Simulation summary

formula & symmetry & measured & theory & calculated bandgap energy [eV] \\
\hline
tetragonal Ge$_{25}$Si$_{14}$Sn & P$\bar{4}$, no. 81 & - & HSE06 with spin-orbit coupling & 0.88 \\
tetragonal Al$_2$PoTi$_4$ & P4/nmm, no. 129 & - & r2SCAN & 0.00 \\
Eu1 N2 Si1 & #14 & - & r2SCAN & 0.56 \\
tetragonal CdLa$_2$O$_2$Se$_2$ & P4$_2$/nmc, no. 137 & band gap 3.3 eV (tetragonal, approximate) & HSE06 & 3.03 \\